First-principles data

- MeOH adsorbed on bare α-Al2O3(0001), not dissociated, surface concentration 0.73E14 cm-2: rev-vdW-DF2//r2SCAN+rVV10 E_ad (negative values indicate attraction to the surface) -1.46 eV
- surface-bound CH3CHCHC(CH3)O on aluminum-terminated θ-CuAl2(001): rev-vdW-DF2 (remark: this method missed its lab check) adsorption energy, with more negative values meaning stronger binding -2.37 eV, ΔE_f (vs. CH4(g), H2O(g), H2(g)) 3.03 eV
- WF6 on clean MgO(100), not dissociated, surface concentration 0.71E14 cm-2: r2SCAN+rVV10 (remark: not checked against measurements; a bond of the surface opens) E_ad (negative values indicate attraction to the surface) -2.30 eV
- trisilylamine adsorbed on a free monolayer of MoS2, not dissociated, surface concentration 0.72E14 cm-2: r2SCAN+rVV10 (remark: not checked against measurements) E_ad (negative values indicate attraction to the surface) -0.45 eV